DFT results

We ran rev-vdW-DF2 on HfCp2Cl2 adsorbed on bare Ru(0001) (coverage 0.99 per nm², intact) (remark: at best metastable, as a reacted form is lower in r2SCAN+rVV10) and found that its shortest interfacial Hf-Ru bond, adsorbate Hf to substrate Ru is 2.87 Å.